Computed values

Q: What does vdW-DF-cx give for rhombohedral In13ReSe14 [R3]?
A: The computed energy separation between the highest filled and lowest empty states is 0.196 eV.

Task: estimate the PET-OMat-S (machine-learned potential) result for a tetragonal CuInSn2(110) slab [P4/mmm] (4.5 Å film).
Answer: surface energy 0.42 J/m²

Q: What does PBEsol give for Hf2Nb2VC5 [R-3m]?
A: The average DOS within approximately ±0.4 eV of the Fermi level is 0.319 states/eV per atom.

Task: estimate the HSE06 result for an orthorhombic ordered Cd0.5Zn0.5S(010) slab [Pmc21] (6.9 Å film).
Answer: ionization potential 6.52 eV

Task: estimate the HSE06 result for C_i[0] in tetragonal Co2Pt [I4/mmm] (27-atom cell, Pt-rich) (remark: doubtful: it includes the strain energy of another functional's geometry).
Answer: E_f 2.03 eV

Q: What does rev-vdW-DF2 give for monoclinic Hf3S3Se2Te [Cm]?
A: The average volume per atom is 24.5 Å^3/atom.

Q: What does HSE06 give for the (110) surface of Sc5CoGa4 [P4/mmm] (4.5 Å film)?
A: The magnetization M is 0.04 μB per atom.

Task: estimate the PBEsol result for Vac_Ga[0] (site 5 of 5) in trigonal InGa5P3As3 [P3m1] (36-atom cell).
Answer: computed energy separation between the highest filled and lowest empty states 0.000 eV

Q: What does PBEsol give for a (001)-oriented film of HfTi2Sb (about 8 Å thick (on the ordered crystal's own axes), with Nb for the outermost Ti)?
A: The E_vac − EF is 4.29 eV.

Q: What does PBEsol give for the (10-11) surface of Fe2O3 [R-3c] (5.8 Å film)?
A: The computed band-gap energy is 0.00 eV.
When bulk Fe2O3 (hematite, R-3c) is measured, the band gap is 2.2 eV (direct).

Q: What does r2SCAN give for Vac_Al[0] in tetragonal TiMn2Al [P4/mmm] (32-atom cell, from the pure elements) (remark: doubtful)?
A: The E_f is 3.39 eV.

Task: estimate the PBEsol result for the (010) surface of MnFe2Ga [Immm] (6.0 Å film).
Answer: surface energy 2.35 J/m²